Computed values

| crystal | system | functional | remark | thermochemical reaction threshold ΔE(0 K) [eV] |
|---|---|---|---|---|
| gas-phase dissociative ionization e⁻ + MoCp(CO) → Mo(CO)⁺ + Cp + 2 e⁻ | - | CCSD(T)//ωB97X-D3(BJ) | not checked against measurements; a large triples correction; a ground state's spin is unsure | 10.61 |
| gas-phase dissociative electron attachment e⁻ + Mo(O)EtCl → MoOCl⁻ + C2H5 | - | B2GP-PLYP-D3(BJ)//ωB97X-D3(BJ) | not checked against measurements; a ground state's spin is unsure | 1.28 |
| polar dissociation of an isolated SiOBr₂ molecule to SiOBr⁺ and Br⁻ by electron impact | - | CCSD(T)//ωB97X-D3(BJ) | not checked against measurements | 9.27 |
| gas-phase dissociative attachment (e + C₂HCl₃ → Cl + CCl₂CH⁻, anion made up of weakly associated fragments) | parent molecule: trichloroethylene | ωB97M-V//ωB97X-D3(BJ) | not checked against measurements | 1.06 |
| gas-phase dissociative ionization e⁻ + GeH2Et → GeH2 + C2H5⁺ + 2 e⁻ | - | ωB97M-V//ωB97X-D3(BJ) | not checked against measurements | 9.92 |
| formation of [TiCl₃]⁻ together with rearranged [NSi₂H₆]⁺ by electron impact on TiCl₃(NSi₂H₆)(g) | - | ωB97M-V//ωB97X-D3(BJ) | not checked against measurements; far from the other functionals | 7.11 |
| gas-phase ion-pair formation e⁻ + Al(EtCp)Me2 → Al(EtCp)Me⁺ + CH3⁻ + e⁻ | - | ωB97M-V//ωB97X-D3(BJ) | not checked against measurements | 8.11 |
| polar dissociation of an isolated WHF₃ molecule to WHF₂⁺ and F⁻ by electron impact | - | r2SCAN-D4//ωB97X-D3(BJ) | not checked against measurements | 10.50 |
| the gas-phase dissociative ionization e⁻ + HfCp2H → HfCp2⁺ + H + 2 e⁻ | - | B2GP-PLYP-D3(BJ)//ωB97X-D3(BJ) | not checked against measurements | 8.62 |
| the gas-phase dissociative ionization e⁻ + SnCl2(NMe3) → SnCl2⁺ + NMe3 + 2 e⁻ | - | r2SCAN-D4//ωB97X-D3(BJ) | not checked against measurements | 10.98 |
| gas-phase ion-pair formation e⁻ + EtSH → CH3CH2S⁺ (rearranged) + H⁻ + e⁻ | parent molecule: ethanethiol | ωB97M-V//ωB97X-D3(BJ) | not checked against measurements | 10.04 |
| the gas-phase dissociative ionization e⁻ + Mo(cod)(CO) → Mo(CO)⁺ + cod + 2 e⁻ | cod: 1,5-cyclooctadiene | B2GP-PLYP-D3(BJ)//ωB97X-D3(BJ) | not checked against measurements | 9.62 |
| gas-phase dissociative ionization e⁻ + n-C3F7OCH3 → CH3OCFCF2CF3⁺ + F + 2 e⁻ | parent molecule: heptafluoropropyl methyl ether | B2GP-PLYP-D3(BJ)//ωB97X-D3(BJ) | this method's mean absolute error is over its lab check's limit | 12.47 |
| gas-phase dissociative ionization e⁻ + ZnMe(dmae) → ZnMe + dmae⁺ (rearranged) + 2 e⁻ | dmae: 2-dimethylaminoethoxo | ωB97M-V//ωB97X-D3(BJ) | not checked against measurements | 9.04 |
| the gas-phase dissociative ionization e⁻ + GaF(OH)2 → GaF(OH)⁺ + OH + 2 e⁻ | - | PBE0-D3(BJ)//ωB97X-D3(BJ) | not checked against measurements | 12.64 |
| gas-phase dissociative electron attachment e⁻ + iPr-fmd → CH3CHNCHNCH(CH3)2⁻ + CH3 | parent molecule: the neutral radical of the N,N'-diisopropylformamidinato ligand | r2SCAN-D4//ωB97X-D3(BJ) | not checked against measurements | 0.88 |
| gas-phase dissociative electron attachment e⁻ + HfEt(NMe2)3 → Hf(NMe2)3⁻ + C2H5 | - | PBE0-D3(BJ)//ωB97X-D3(BJ) | not checked against measurements | 2.99 |
| gas-phase dissociative ionization e⁻ + HfF2(NMe2) → HfF2 + NMe2⁺ + 2 e⁻ | - | B2GP-PLYP-D3(BJ)//ωB97X-D3(BJ) | not checked against measurements; the spin-orbit correction may lower a closed shell slightly too much; a ground state's spin is unsure; the ion is taken intact, though it has a lower isomer | 12.83 |
| I⁺ fragment ion production via e⁻ + SiFBrI₂ → SiFBrI + I⁺ + 2e⁻ in the gas phase | - | CCSD(T)//ωB97X-D3(BJ) | not checked against measurements | 13.26 |
| gas-phase DI channel e⁻ + SiHF₂Cl → 2e⁻ + SiF₂Cl⁺ + H | - | r2SCAN-D4//ωB97X-D3(BJ) | not checked against measurements | 12.60 |
| the gas-phase dissociative ionization e⁻ + CrOCl → CrCl⁺ + O + 2 e⁻ | - | ωB97M-V//ωB97X-D3(BJ) | not checked against measurements; unsure, as CCSD(T) disagrees | 12.84 |
| gas-phase dissociative ionization e⁻ + Ta(OMe)3 → Ta(OMe)2⁺ + OCH3 + 2 e⁻ | - | B2GP-PLYP-D3(BJ)//ωB97X-D3(BJ) | not checked against measurements; a ground state's spin is unsure | 11.42 |
| the gas-phase dissociative electron attachment e⁻ + SnCl → Sn⁻ + Cl | - | ωB97M-V//ωB97X-D3(BJ) | not checked against measurements | 2.77 |
| gas-phase ion-pair formation e⁻ + IrCp(C2Me2)(CO) → Ir(C2Me2)(CO)⁺ + Cp⁻ + e⁻ | C2Me2: 2-butyne | r2SCAN-D4//ωB97X-D3(BJ) | not checked against measurements | 8.88 |